First-principles data

Calculations on a pair made of a Zr-for-Al substitution and a N self-interstitial in AlN (charge +1, spin 1/2, about C1 symmetry, nucleus: Al with 4 N at 1.79 to 1.86 Å, 1.79 Å from the atom with the most spin) with HSE06 hybrid DFT (remark: the isotropic part lacks core polarization) yield a ²⁷Al principal hyperfine constant A_ii (smallest in magnitude) of -11.4 MHz, a ²⁷Al principal hyperfine constant A_ii (middle in magnitude) of -15.3 MHz and a principal ²⁷Al hyperfine coupling of largest magnitude of -15.8 MHz.